We ran r2SCAN on Ti6InAlN2 in No. 123 and found that its theoretical density is 5.31 g/cm^3, its cohesion energy is 5.37 eV atom⁻¹ and its total density of states (TDOS) at EF is 0.75 per eV per atom. When GaCrSe3 in Pnma is calculated with r2SCAN, the theoretical density is 4.93 g/cm^3, the ΔE vs. competing phases is -26 meV/atom and the cohesion energy is 3.58 eV atom⁻¹. When RbVF3 in No. 166 is calculated with r²SCAN+U, the theoretical density is 4.08 g/cm^3 and the ΔE vs. competing phases is 48 meV/atom. We ran r²SCAN+D4 on BF3 (boron trifluoride) in No. 167 and found that its theoretical density is 2.26 g/cm^3 and its ΔE vs. competing phases is 8 meV/atom. In experiments on BF3 (phase not stated), the density is 1.87 g/cm³ (143 K, solid, relative density). When RbNaEuNbO5 in No. 129 is calculated with r2SCAN, the theoretical density is 5.33 g/cm^3, the ΔE vs. competing phases is -36 meV/atom and the cohesion energy is 5.49 eV atom⁻¹. When NaAlF4 (sodium tetrafluoroaluminate) in No. 13 is calculated with r2SCAN, the theoretical density is 3.02 g/cm^3, the ΔE vs. competing phases is 30 meV/atom and the cohesion energy is 4.95 eV atom⁻¹. When KCrTe in No. 129 is calculated with r2SCAN, the theoretical density is 4.10 g/cm^3, the ΔE vs. competing phases is 134 meV/atom and the cohesion energy is 2.84 eV atom⁻¹. We ran r2SCAN on Mg2ZrBr6 in No. 156 and found that its theoretical density is 4.21 g/cm^3, its ΔE vs. competing phases is 24 meV/atom and its cohesion energy is 3.52 eV atom⁻¹. When CuMn2O4 (copper manganite) in No. 74 is calculated with r²SCAN+U, the theoretical density is 5.25 g/cm^3 and the ΔE vs. competing phases is 28 meV/atom. Experimentally, CuMn2O4 (Fd-3m) has a density of 5.01 g/cm³. When HfPdSb in No. 62 is calculated with r2SCAN, the theoretical density is 11.64 g/cm^3, the cohesion energy is 4.96 eV atom⁻¹ and the total density of states (TDOS) at EF is 0.33 per eV per atom. When MoMnP in No. 11 is calculated with r2SCAN, the theoretical density is 7.46 g/cm^3, the ΔE vs. competing phases is 59 meV/atom, the cohesion energy is 4.54 eV atom⁻¹ and the total density of states (TDOS) at EF is 0.47 per eV per atom. We ran r²SCAN+rVV10 on NdZnSb2 in No. 129 and found that its theoretical density is 7.41 g/cm^3, its ΔE vs. competing phases is 91 meV/atom and its total density of states (TDOS) at EF is 0.43 per eV per atom. When K2CuAlSb2 in No. 51 (spin-restricted) is calculated with PBE, the theoretical density is 3.56 g/cm^3, the cohesion energy is 2.64 eV atom⁻¹ and the total density of states (TDOS) at EF is 0.06 per eV per atom. We ran r²SCAN+rVV10 on RbBr2 in I4/mmm and found that its theoretical density is 3.56 g/cm^3, its ΔE vs. competing phases is 30 meV/atom and its cohesion energy is 2.61 eV atom⁻¹. When ZnGeN2 (zinc germanium nitride) in No. 115 is calculated with r2SCAN, the theoretical density is 6.11 g/cm^3, the ΔE vs. competing phases is 50 meV/atom and the cohesion energy is 4.02 eV atom⁻¹. When YNb4N3 in No. 166 is calculated with r2SCAN, the theoretical density is 7.61 g/cm^3, the ΔE vs. competing phases is 133 meV/atom, the cohesion energy is 6.67 eV atom⁻¹ and the total density of states (TDOS) at EF is 0.36 per eV per atom. When K7Si3C32F21 in No. 143 is calculated with r²SCAN+rVV10, the theoretical density is 2.35 g/cm^3, the ΔE vs. competing phases is 122 meV/atom and the cohesion energy is 6.08 eV atom⁻¹. When L10 VRh is calculated with r2SCAN, the theoretical density is 9.53 g/cm^3, the ΔE vs. competing phases is 43 meV/atom, the cohesion energy is 5.46 eV atom⁻¹ and the total density of states (TDOS) at EF is 1.04 per eV per atom. We ran r2SCAN on LiAu2As in No. 5 and found that its theoretical density is 10.00 g/cm^3, its ΔE vs. competing phases is 8 meV/atom and its cohesion energy is 3.17 eV atom⁻¹. When Au2BrCl in No. 109 is calculated with r²SCAN+rVV10, the theoretical density is 8.19 g/cm^3, the ΔE vs. competing phases is 20 meV/atom and the cohesion energy is 2.80 eV atom⁻¹. We ran r2SCAN on Mn3Fe5 in No. 123 and found that its theoretical density is 7.38 g/cm^3, its ΔE vs. competing phases is 26 meV/atom, its cohesion energy is 4.10 eV atom⁻¹ and its total density of states (TDOS) at EF is 0.73 per eV per atom. When Ca5Pd9Tl2B2 in No. 187 is calculated with r2SCAN, the theoretical density is 7.97 g/cm^3, the cohesion energy is 4.16 eV atom⁻¹ and the total density of states (TDOS) at EF is 0.341 per eV per atom. We ran r2SCAN on ScBC in No. 187 and found that its theoretical density is 4.20 g/cm^3, its cohesion energy is 6.61 eV atom⁻¹ and its total density of states (TDOS) at EF is 0.09 per eV per atom. When Lu2OCl in No. 164 is calculated with r²SCAN+rVV10, the theoretical density is 8.90 g/cm^3, the ΔE vs. competing phases is 233 meV/atom, the cohesion energy is 5.69 eV atom⁻¹ and the total density of states (TDOS) at EF is 0.25 per eV per atom.